Compound & Symmetry & System & Functional & Result & expt. \\
\hline
PbSe$_2$Sr & I4$_1$/amd & - & HSE & calculated electronic band gap 2.0 eV & - \\
BaLaAlTiO6 & F-43m & - & r2SCAN+U & ΔE$_f$ -3.5 eV/atom & - \\
Cd$_5$Li$_6$Sb$_4$Sn & I-4 & (210) face & r2SCAN+rVV10 & surface energy γ 0.6 J m⁻² & - \\
NiO$_4$SrY & I4mm & - & r²SCAN & calculated electronic band gap 0.0 eV & - \\
cubic BaPbO3 & Pm-3m & - & r²SCAN & ΔE$_f$ -1.9 eV/atom & - \\
BaCeP$_2$ & R-3m & wavelength: 850, thickness: 1500, diameter: 20, bias: 2, gap: HSE06, bands: hse06 & AMSET (on HSE06's bands) & electron mobility in the photodiode 46.5 cm2/V·s; hole mobility in the photodiode 44.0 cm2/V·s & - \\
Si2ON2 & Cmc21 & - & r2SCAN+rVV10 & ΔE$_f$ -1.9 eV/atom & formation enthalpy -1.84 eV/atom (sinoite, 298.15 K) \\
GeN$_3$P & Cc & - & r²SCAN & ΔE$_f$ -0.3 eV/atom & - \\